Formula & System & Method & Remark & Standard free energy change ΔG° at 25 °C [kJ mol⁻¹] \\
\hline
the aqueous conversion of [WO2(C2H4NO2)(OH)2]⁻ (distorted octahedral, singlet, ligand bound by 1 O on N and 1 carbonyl O, protonated at amide N) to [WO2(C2H3NO2)(OH)]⁻ (trigonal bipyramidal, singlet, ligand bound by 1 O on N and 1 carbonyl O) & balanced by liquid water; ligand, in any protonation state: acetohydroxamate & r2SCAN-D4/SMD//B3LYP-D4 with no outer waters & not checked against measurements & 12.3 \\